First-principles data

With r²SCAN, we obtain for BaGeP (P-6m2) an atomic volume of 27.1 A^3/atom.

Calculations on In₂Ga₄AlSb₇ (Imm2) with DFT-LDA yield an E_f of -0.13 eV/atom.

With SevenNet-0 (machine-learned potential), we obtain for Ta2Nb3VAsP5 (Cm) a GH of 60.86 GPa, an E_VRH of 162.0 GPa, a maximum zone-centre phonon frequency ω_max of the modelled cell of 330.1 cm^-1, a Ta₂Nb₄AsP₅–Ta₂V₄AsP₅ mixing energy (Cm endmembers as reference) of 9.230 meV/atom, a VRH Poisson's ratio of 0.331 and a speed of sound (longitudinal, polycrystalline) of 5.503 km/s.

Calculations on Sr₂TeBr₂ (R3̄m) (+0.75% uniaxial strain along [0001]) with HSE06+D3 yield a calculated Eg (direct) of 4.010 eV, a strain energy of 0.016 meV/atom and a uniaxial stress (tension positive) of 0.093 GPa.

With PBEsol+SOC, we obtain for ordered LaP₀.₇₅Sb₀.₂₅ (Cmmm) (on the lattice of Y4P3Sb) an average DOS within approximately ±0.2 eV of the Fermi level of 0.149 states/eV per atom.

Calculations on CaMgGe (F-43m) with GGA-PBEsol (remark: doubtful) yield a mean clamped-ion dielectric constant of 13.41, an average κL at room temperature of 5.105 W/m·K, a directionally averaged lattice thermal conductivity at room temperature without isotope scattering of 5.252 W/m·K and a n∞ (orientational average) of 3.663.

Calculations on Ba₂MgS₂Br₂ (I4/mmm) with HLE17 yield an electron band mass of 0.67 m0.

With AM05, we obtain for HfTiMoNi (F-43m) a calculated energy gap of 0.00 eV.

Calculations on HfTaRh₂ (P1̄) with r²SCAN yield an aggregate shear-wave velocity VS of 1.916 km/s and a θD from elastic constants of 251.5 K.

Calculations on Mo₂SnN (R3m) with GGA-PBEsol (remark: without LO-TO splitting) yield a highest-frequency Γ mode without LO–TO splitting of 464 cm^-1.

With r²SCAN+SOC, we obtain for ordered Pd₂Ge₀.₅Si₀.₅ (P4/mmm) a calculated energy gap of 0.00 eV.

With r²SCAN+rVV10, we obtain for Na₂Rb₂SSe (P4mm) an atomic volume of 31.5 A^3/atom.

With PET-MAD-S 1.6 (machine-learned potential), we obtain for molybdenum diphosphide (Cmc2₁) (+1% biaxial strain in the (100) plane) a strain energy of 3.075 meV/atom and a direction-averaged in-plane stress σip (positive for tension) of 3.179 GPa.

With SevenNet-l3i5 (machine-learned potential), we obtain for AuPbAs (P3m1) an atomic volume of 24.8 A^3/atom.

With DD-RSH-CAM, we obtain for Y₂SnTe₄ (C2/m) a calculated Eg (direct) of 1.524 eV.

Calculations on Mn₅Fe₃ (R32) with LAK yield a magnetization M of 3.21 μB per atom.

Calculations on N₂H₈AtCl (F4̄3m) (at 3 GPa) with HSE yield a calculated energy gap of 5.05 eV.

With DFT-LDA, we obtain for Ge₅SSe₃Te (R3m) (at 6 GPa) a lowest ω_opt(Γ) (< 0 if imaginary) of 45.17 cm^-1.

With r²SCAN, we obtain for Cs₃NaS (Pm3̄m) an orientationally averaged effective hole mass (harmonic average) of 1.054 m0.

With r²SCAN, we obtain for lithium niobate-type magnesium titanium trioxide (+1% biaxial strain in the (10-10) plane) a strain energy of 1.981 meV/atom and a direction-averaged in-plane stress σip (positive for tension) of 3.069 GPa.

With HSE, we obtain for Hg2Zn3S5 (R3m) (+2% uniaxial strain along [11-20], other dimensions held) an average nearest-neighbor distance of 2.399 angstrom, a smallest first-neighbour distance of sulfur of 2.346 angstrom and a longest S bond length in the first coordination shell of 2.542 angstrom.

With GGA-PBEsol, we obtain for TiW (P4/nmm) an atomic volume of 15.9 A^3/atom.

Calculations on ZnTlAlSe₂STe (P1) with HSE yield an atomic volume of 27.2 A^3/atom.

With r²SCAN, we obtain for Ba₃O₂S (P3̄m1) an electron band mass of 0.49 m0.

With GGA-PBEsol, we obtain for MgZn2SeTe2 (P3m1) (+3.6% uniaxial strain along [0001]) (remark: without LO-TO splitting) a highest-frequency Γ mode without LO–TO splitting of 295 cm^-1.

Calculations on Zr2Ti2AsSb (I4mm) with r²SCAN (remark: without LO-TO splitting) yield a highest-frequency Γ mode without LO–TO splitting of 324 cm^-1.

Calculations on TeSe₂ (C2) (-3% uniaxial strain along [010]) with PET-OMat-S+D3(BJ) (machine-learned potential) (remark: doubtful: it relaxed to a cell whose proportions differ from the given one's by over 8%; without LO-TO splitting) yield a highest-frequency Γ mode without LO–TO splitting of 178 cm^-1.

With GGA-PBEsol, we obtain for BeZnSi₂As₄ (I4̄2m) a B0 of 79 GPa.

With ωB97X, we obtain for RbKAu4P2 (I-4) a calculated Eg (direct) of 4.828 eV.

Calculations on BaPt2Cu2 (I4/mmm) with GGA-PBEsol yield an elastic tensor component C33 of 145.7 GPa, an elastic tensor component C44 of 26.85 GPa, a direction-averaged Drude plasma frequency of 3.756 eV, an ab-plane unscreened plasma frequency of 3.178 eV, an intraband plasma energy for polarisation parallel to the c axis of 4.703 eV and an orientation-averaged ρλ product of 18.56 10⁻¹⁶ Ω m².

Calculations on Nb₂Ru (P3̄m1) (at 8 GPa) with PET-OMAD-S (machine-learned potential) yield an atomic volume of 15.5 A^3/atom.

With HSE, we obtain for Zr6Al2GaC3 (C2/m) (remark: without LO-TO splitting) a highest-frequency Γ mode without LO–TO splitting of 604 cm^-1.